DFT results

Task: estimate the HSE06 hybrid DFT result for RhPd5 in P4/mmm (-1% biaxial strain in the (100) plane).
Answer: average volume per atom 14.6 Å³/atom

Q: What does HSE06 hybrid DFT give for HfTaGa in Fmmm?
A: The average volume per atom is 18.1 Å³/atom.

Q: What does r2SCAN meta-GGA give for Ga2Al3O8 in C2/m, No. 12 ((010) plane strained biaxially by +1%)?
A: The average volume per atom is 9.9 Å³/atom.

Task: estimate the MEAM (force field) result for Mn3Co in Pmmm, No. 47.
Answer: average volume per atom 11.9 Å³/atom